We ran r²SCAN on TiNbCN (space group C2/m) and found that its density of electronic states g(E) within roughly 0.4 eV on either side of the Fermi level is 0.370 states/eV per atom. We ran HSE06 on a neutral Te-on-Ti antisite (7-fold site) in Ti2Te3 (space group R-3) (30-atom cell) and found that its density of electronic states g(E) within roughly 0.4 eV on either side of the Fermi level is 0.544 states/eV per atom. We ran HSE06 on Ti at the Sc position in ScRhGe (space group Pnma) (1/8 substitution) and found that its density of electronic states g(E) within roughly 0.4 eV on either side of the Fermi level is 0.298 states/eV per atom. When Sn substituting for Ti in TiCr2 (space group Fd-3m) (1 in 8) is calculated with mBEEF, the density of electronic states g(E) within roughly 0.4 eV on either side of the Fermi level is 0.678 states/eV per atom. When the neutral O vacancy (3-fold site) in AgCuFe2O4 (space group P-6m2) (32-atom supercell) is calculated with PBEsol (remark: doubtful: it relaxed to a cell whose proportions differ from the given one's by over 8%), the density of electronic states g(E) within roughly 0.4 eV on either side of the Fermi level is 0.683 states/eV per atom, the spin polarisation near the Fermi level is -60.35 %, the net magnetic moment of the simulation cell (spin only) is 10.22 μ_B and the maximum local spin moment is 1.548 μ_B. When Ta at the Hf position (15-fold site) in Hf5AlSn2 (space group C2/c) (1/20 substitution) is calculated with HISS, the density of electronic states g(E) within roughly 0.4 eV on either side of the Fermi level is 0.550 states/eV per atom. We ran M06-SX on Ge substituting for Sn in SrMg2SnSi (space group I4mm) (1 in 5) and found that its density of electronic states g(E) within roughly 0.4 eV on either side of the Fermi level is 0.230 states/eV per atom. When the neutral Zr vacancy (15-fold site) in Zr3IrN (space group Cmcm) (30-atom supercell) is calculated with HSEsol, the density of electronic states g(E) within roughly 0.4 eV on either side of the Fermi level is 0.459 states/eV per atom.